At the r2SCAN level, K2PbF6 (P-3m1) shows an atomic volume of 15.9 Å³/atom.

At the HSE06 level, Al3BP3As (Pmm2) (-0.75% biaxial strain in the (001) plane) shows a computed bandgap of 1.37 eV.

According to PET-OMat-S (machine-learned potential), LiAg2Si (Fm-3m) (on the lattice of LiCu2Si) has a minimum optical phonon frequency ω_min at the Γ point (imaginary modes negative) of 181.0 cm-1.

At the HSE06+D3 level, AgCOBr (Pmn21, #31) shows a density of 3.805 g/cm3, an average nearest-neighbour interatomic distance of 1.766 Å, a unit-cell parameter a of 4.247 Å, a lattice parameter b of 8.720 Å, a lattice parameter c of 5.086 Å and an average first-shell bond length around the Ag site of 2.106 Å.